{"formula": "C15 PuIr2", "case": "V_Pu[0], periodic cell with 24 atoms", "xc": "DFT (r2SCAN)", "N(E) within ~0.4 eV of E_F [states/eV per atom]": 1.321, "spin polarisation near the Fermi level [%]": 64.50, "net magnetic moment of the simulation cell (spin only) [Bohr magnetons]": 31.81, "largest local magnetic moment (spin contribution) [Bohr magnetons]": 4.809}
{"formula": "monoclinic Pd8As2P", "sg": "C2/m, #12", "xc": "SCAN+rVV10", "N(E) within ~0.4 eV of E_F [states/eV per atom]": 0.332}